With DFT (PBE), we obtain for TaW2Si6 (Fmmm) a ΔEf of -0.35 eV per atom. Calculations on Cs2LaYZn2Te6 (C2/m) with DFT (PBE) yield a polycrystalline P-wave velocity of 2.325 km s⁻¹, a polycrystalline transverse sound velocity of 1.241 km s⁻¹ and an elastic Debye temperature θD of 121.7 K. With EAM (force field), we obtain for FePd (R-3m) an elastic modulus C44 of 46.01 GPa. With DFT (PBEsol), we obtain for aluminum incorporated on the tin sublattice (site 2 of 2) in Sn3GeO8 (No. 65) (sublattice concentration 1/6) an a-axis lattice constant of 6.560 Å, a b of 6.590 Å, a c of 6.191 Å, an average distance from the dopant site to its 6 nearest neighbors of 1.950 Å and a relative change in volume per atom of -2.930 %. Calculations on Ge substituting for C (site 1 of 4) in Ta5TiC6 (Cmmm) (8.33% Ge) with DFT (PBE) yield a DOS within ~0.4 eV of EF of 0.310 states/eV per atom. Calculations on the (0001) surface of Mo2P2O (R-3m) (6.2 Å film) with DFT (r2SCAN) (remark: doubtful: it includes the strain energy of another functional's geometry) yield a surface formation energy of 0.90 J m-2. Calculations on a neutral tungsten antisite on the selenium site (site 2 of 4) in WSSe (No. 156) (cell size N_atoms = 36) with rev-vdW-DF2 (remark: doubtful: the moment doesn't fit the electron count, so bands are partly filled on this k-mesh) yield a computed occupied-unoccupied gap of 0.000 eV. With hybrid DFT (HSE06), we obtain for a (0 1 0) slab of YSc2AlN4 (No. 8) (film thickness 6.3 Å) a computed minimum direct band gap of 2.495 eV.